First-principles data

We ran r2SCAN+U+rVV10 on C4H20MnN4O18V6 in No. 2 and found that its C44 is 18.7 GPa, its C55 is 23.0 GPa, its C66 is 17.9 GPa, its C14 is 1.5 GPa, its C15 is 0.4 GPa and its C16 is -4.5 GPa. When Li5TlO4 in No. 137 is calculated with DFT-r2SCAN, the C11 is 145 GPa, the C12 is 52.4 GPa, the C13 is 55.3 GPa, the C33 is 147 GPa, the C44 is 55.7 GPa and the C66 is 40.4 GPa.